Experimentally, TiO2 (I41/amd) has a hole mass of 0.8 m_e (anatase). GFN1-xTB (tight binding) gives anatase TiO2 (remark: doubtful) a hole mass (harmonic mean over directions) of 1.204 m_e.
GFN1-xTB (tight binding) predicts that MoSSe (P-6m2) (-0.75% biaxial strain in the (0001) plane) (remark: doubtful: it relaxed to a cell whose proportions differ from the given one's by over 8%) has a hole mass (harmonic mean over directions) of 1.501 m_e, an energy relative to the unstrained cell of 1.141 meV/atom and a mean in-plane stress, positive in tension of -1.303 GPa.
DFT-PBE predicts that Y3AlO6 (Cm) has a hole mass (harmonic mean over directions) of 2.703 m_e.
DFT (LDA) predicts that GeSi5N8 (Pm) (+2.4% biaxial strain in the (010) plane, other dimensions held) (remark: doubtful) has a hole mass (harmonic mean over directions) of 1.380 m_e and an energy relative to the unstrained cell of 21.33 meV/atom.
r²SCAN+D3(BJ) predicts that SnGeO3 (C2/m) (+1.5% biaxial strain in the (001) plane) has a hole mass (harmonic mean over directions) of 0.476 m_e.
DFT-PBEsol predicts that Sr2CaF6 (Immm) (at 15 GPa) (remark: doubtful) has a hole mass (harmonic mean over directions) of 2.280 m_e.
DFT-PBE predicts that tetragonal NaNbO3 (P4/mbm) (remark: doubtful) has a hole mass (harmonic mean over directions) of 1.700 m_e.
DFT-PBE gives pyrochlore Y2Ge2O7 (Fd-3m) (+2.4% uniaxial strain along [111]) a hole mass (harmonic mean over directions) of 1.700 m_e, an energy relative to the unstrained cell of 4.846 meV/atom and a uniaxial stress, positive in tension of 5.776 GPa.
PBE+D3(BJ) predicts that dolomite-type MgCdC2O6 (remark: doubtful) has a hole mass (harmonic mean over directions) of 2.923 m_e.
PBE+D3 gives a sheet of AuCl (-0.5% biaxial strain in its plane) (remark: doubtful) a hole mass (harmonic mean over directions) of 0.373 m_e.
DFT-r2SCAN gives chalcopyrite AgGaSe2 (I-42d) (on the lattice of NaGaSe2) a hole mass (harmonic mean over directions) of 0.233 m_e.
WC predicts that Cs2ClBr (R-3m) (remark: doubtful) has a hole mass (harmonic mean over directions) of 1.994 m_e.
DFT-PBE predicts that Sr7CaTi8O24 (Pm-3m) (-0.5% biaxial strain in the (111) plane) (remark: doubtful) has a hole mass (harmonic mean over directions) of 1.164 m_e.
PBE+D3(BJ) gives Mo2SSe2Te (P21/m) (+2.4% biaxial strain in the (001) plane, other dimensions held) a hole mass (harmonic mean over directions) of 0.965 m_e, an energy relative to the unstrained cell of 14.48 meV/atom and a mean in-plane stress, positive in tension of 4.614 GPa.
GLLB-SC gives Mg4CBr4 (I4/mmm) (at 6 GPa) (remark: doubtful) a hole mass (harmonic mean over directions) of 1.081 m_e.
LDA (VWN) predicts that LiScBr4 (Cmmm) has a hole mass (harmonic mean over directions) of 1.239 m_e.
DFT-r2SCAN gives H4NF (P63mc) (+0.5% biaxial strain in the (0001) plane) (remark: doubtful) a hole mass (harmonic mean over directions) of 7.202 m_e.
RPBE gives Mg3SeTe2 (P3m1) a hole mass (harmonic mean over directions) of 0.476 m_e.
SCAN predicts that a 2D slab of Ge4S2SeTe (remark: doubtful: it relaxed to a cell whose proportions differ from the given one's by over 8%) has a hole mass (harmonic mean over directions) of 0.403 m_e.
Experimentally, unstrained GaP (F-43m) has a hole mass of 0.6 m_e (weighted average). PBE+D4 gives wurtzite GaP (P63mc) (-1% biaxial strain in the (0001) plane) a hole mass (harmonic mean over directions) of 0.273 m_e, an energy relative to the unstrained cell of 2.781 meV/atom and a mean in-plane stress, positive in tension of -2.107 GPa.
DFT-PBEsol gives Sn2ZrTiO6 (P4/mmm) a hole mass (harmonic mean over directions) of 0.336 m_e.
PBE+D3(BJ) predicts that Se3As2S11 (P-1) has a hole mass (harmonic mean over directions) of 1.309 m_e.
PBE+D3(BJ) gives HfTiI8 (P2) (+0.5% uniaxial strain along [100]) a hole mass (harmonic mean over directions) of 0.577 m_e, an energy relative to the unstrained cell of 0.082 meV/atom and a uniaxial stress, positive in tension of 0.162 GPa.
DFT-PBE gives Zn2SnGeO6 (R3) a hole mass (harmonic mean over directions) of 2.446 m_e.